OFR2 gives La2Au [Fm-3m] a computed VBM–CBM gap of 0.00 eV.
TASK gives AgS4VZn [I-4] a direction-averaged hole mass mh (harmonic mean) of 1.041 mₑ.
r2SCAN predicts that IrRu2 [I4/mmm] has a resistivity–mean free path product in the basal plane of 4.166 10⁻¹⁶ Ω m² and a ρλ figure of merit for c-axis transport of 5.376 10⁻¹⁶ Ω m².
HSE12 gives Mo3S2Te4 [P3m1] a computed VBM–CBM gap of 0.00 eV.
HSE06 predicts that Ga5As4Sb [R3m] (at 1.5 GPa) has a volume per atom of 23.6 Å^3/atom.
WC predicts that FeSbV [P6_3/mmc] (uniaxial strain ∥ [1-100]: +3%) has a DOS within ~0.2 eV of EF of 1.386 states/eV per atom.
PBEsol predicts that CaCu4In [F-43m] has a polycrystalline Poisson's ratio ν (Hill average) of 0.307, a polycrystalline longitudinal sound velocity of 4.601 km/s, a vt (polycrystal) of 2.429 km/s and a Debye characteristic temperature from elastic data of 326.4 K.
r2SCAN predicts that ZrTiSi2 [Amm2] has a computed VBM–CBM gap of 0.00 eV.
r2SCAN+rVV10 gives SrSc2O4 [Cmcm] (remark: doubtful: it includes the strain energy of another functional's geometry) a heat of formation of -3.69 eV atom⁻¹.
LDA gives HfIrLiSi [F-43m] (remark: without LO-TO splitting) a top zone-centre optical mode of 426 cm⁻¹.
LDA gives NbRh2Al3 [P4/mmm] a lowest optical phonon frequency at Γ (imaginary shown as negative) of 116.5 cm⁻¹.
PBEsol gives CuLaMgP2 [P3m1] ((11-20) in-plane biaxial strain of -2.4%, no out-of-plane cell relaxation) a strain-induced change in total energy of 15.08 meV atom⁻¹ and an avg. in-plane stress (+ = tension) of -5.326 GPa.
PBEsol gives BrF2Rb [P6_3/mmc] a heat of formation of -1.83 eV atom⁻¹.
LDA predicts that GeMgRb2Te4 [I-42m] (under biaxial strain of -1.6% in the (100) plane) has a volume per atom of 32.0 Å^3/atom.
PBEsol+DMFT gives CTaTiZn [R3m] a maximum long-time d-shell magnetic moment in the paramagnetic phase of 0.127 μB, a maximum short-time (τ = 0) d-shell moment of 1.584 μB and a quasiparticle mass enhancement of 1.075.
MACE-MPA-0 (machine-learned potential) gives Br4InRb2Tl [P2/m] a volume per atom of 40.7 Å^3/atom.